DFT results

PBEsol+DMFT on the frontier bands at 1200 K, paramagnetic run on VIBr2 (Cmcm, orthorhombic), kelvin: 1200 finished: paramagnet's gap by DMFT on the frontier bands = 0.8 eV, paramagnet's lasting local moment along one axis by DMFT on the frontier bands = 1.9 μB, instantaneous local moment along one axis by DMFT on the frontier bands = 1.95 μB
PBEsol+DMFT on the frontier bands at 600 K, paramagnetic run on CsTiF4 (P4/mmm, tetragonal), kelvin: 600 finished: paramagnet's gap by DMFT on the frontier bands = 6.6 eV, paramagnet's lasting local moment along one axis by DMFT on the frontier bands = 1 μB, instantaneous local moment along one axis by DMFT on the frontier bands = 1 μB
PBEsol+DMFT on the frontier bands at 600 K, paramagnetic run on VBr3 (R-3, rhombohedral), kelvin: 600 finished: paramagnet's gap by DMFT on the frontier bands = 1.7 eV, paramagnet's lasting local moment along one axis by DMFT on the frontier bands = 2 μB, instantaneous local moment along one axis by DMFT on the frontier bands = 2 μB
r²SCAN+DMFT on the frontier bands at 600 K, paramagnetic run on CsCoBr3 (P6_3/mmc, hexagonal), bands: r2scan, kelvin: 600 finished: paramagnet's gap by DMFT on the frontier bands = 2.3 eV, paramagnet's lasting local moment along one axis by DMFT on the frontier bands = 3 μB